Calculated properties

reaction Ru(EtCp)(dmpd)* → Ru(cyclo[C(CHCH3)CHCHCHCH])(dmpd)* + H* on Ru(0001) precovered with 5.0 O per nm², 1.59 nm² cell, dmpd: 2,4-dimethylpentadienyl by rev-vdW-DF2 (remark: the barrier may be too high, as the path starts above the reactants' lowest state) → C-H distance in the transition state (breaking bond) 1.46 Å, magnitude of the transition state's imaginary frequency (rigid slab) 860 cm-1, net Bader charge on the adsorbate in the transition state 0.08 e, zero-point correction to the forward barrier -0.17 eV